{"compound": "W2MoSi6", "space_group": "C222", "system": "-3.6% biaxial strain in the (010) plane, other dimensions held", "method": "PET-OMat-S (machine-learned potential)", "lowest optical phonon frequency at Γ (imaginary shown as negative) [cm⁻¹]": 158.9}